1. orthorhombic Sn$_{2}$GePb$_{5}$ (space group Pmm2, orthorhombic): PBE DOS within ~0.2 eV of E$_{F}$ 0.213 states/eV per atom, Voigt–Reuss–Hill shear modulus 13.48 GPa, modulus of elasticity (Hill average) 35.06 GPa
2. monoclinic yttrium lutetium tantalum oxide YLuTa$_{2}$O$_{8}$ (space group C2, monoclinic), +2.4% (001) biaxial strain, out-of-plane dimension fixed: r²SCAN calculated E$_{gap}$ 4.62 eV